Mn3WO6 (01-12) (space group #148), outermost layer MnO2, subsurface Mn, from the bulk band edges by r2SCAN+U -> ionization potential (IP) 4.78 eV
In2S3 (space group Cc), (010) surface, ending in InS2 over InS by r2SCAN+rVV10 -> isotropic surface stress f (tensile positive) -0.3 N/m
CoGa0.767Al0.233 (space group #221), random-alloy phase by DFT (r2SCAN) -> enthalpy of mixing -1.0 meV atom⁻¹, interaction parameter Ω -0.011 eV per shared site, net magnetic spin moment μ_spin 0.00 μB per atom, crystallographic density D_x 8.52 g cm⁻³, excess volume relative to Vegard's law -0.1 %
bixbyite In2O3, Zn_In–H_i complex by hybrid DFT (HSE06) (remark: shallow levels aren't counted) -> highest stable charge state q_max 1 e, lowest charge at which the defect is stable 0 e
NaCdAs (space group #62), V_As, in the growth that favours it most by r2SCAN with HSE06 band edges -> formation energy with the Fermi level at midgap 0.99 eV
RhSbP (space group #14), small electron polaron by DFT (r2SCAN) (remark: no self-trapped carrier was found) -> self-trapping energy 0.00 eV
La2RhAl3 (10-11) (space group #194), outermost layer a half layer of Rh, subsurface 2 Al by DFT (r2SCAN) -> isotropic surface stress f (tensile positive) 1.7 N/m
Fr2ZrW3O12 (space group #5), V_Fr by r2SCAN with HSE06 band edges -> number of unpaired electrons in the +2 charge state 1, number of unpaired electrons in the +1 charge state 0.00, number of unpaired electrons in the -1 charge state 0.00
Pt3Ge0.75Ga0.25 (space group #140), random-alloy phase by DFT (r2SCAN) (remark: The cell didn't keep the structure that is given, since the atoms of one kind of site moved 0.19 Å together, so its values are those of a distorted form) -> heat of formation -0.36 eV per atom
Ca5Bi3F (space group #140), V_Bi, site 8h at 0.34 0.84 0 by r2SCAN+rVV10 with HSE06 band edges (remark: further charges may be stable) -> number of unpaired electrons in the +2 charge state 1, number of unpaired electrons in the +1 charge state 0.00
L12 VPd3 (111), outermost layer VPd3, subsurface VPd3 by DFT (r2SCAN) -> E_surf 1.58 J m⁻²
delafossite YCuO2 (space group #166), Zr_Y by r2SCAN with HSE06 band edges -> emission bandwidth at 300 K for hole capture by a center of charge -1 0.53 eV
tilasite (CaMg(AsO4)F), (100) face, outermost layer O, subsurface O and CaMgAsF, from the bulk band edges by hybrid DFT (HSE06) -> electron affinity (EA) 2.38 eV
BaAg2MgV2O8 (space group #147), Si_V by r2SCAN with HSE06 band edges (remark: further charges may be stable) -> (0/1-) thermodynamic transition level above the valence band edge 1.08 eV, (0/1-) thermodynamic transition level below the conduction band edge 3.35 eV
zinc-blende AlAs (space group F-43m), Be on Al's site next to a vacancy of Al by hybrid DFT (HSE06) (remark: Be_Al–v_Al can rearrange into a lower defect; v_Al can rearrange into a lower defect) -> pairing energy for E_F = E_v + E_g/2 (> 0 is attractive) -0.17 eV, pairing energy for n-type limit, E_F = E_c (> 0 is attractive) -1.12 eV
Yb3Cu4Ge4 (121) (space group #71), outermost layer Cu, subsurface Ge by DFT (r2SCAN) -> E_surf 1.14 J m⁻²